| formula | system | theory | nuclear quadrupole coupling constant of ¹¹B [MHz] | atomic spin population (Voronoi partitioning) [electrons] |
|---|---|---|---|---|
| c-BN | (C_N + V_N) complex, charge -1, spin 1/2, about Cs symmetry, nucleus: B with 4 N at 1.55 to 1.57 Å, 4.5 Å from the atom with the most spin | r2SCAN on HSE06 geometries | -0.25 | 0.005 |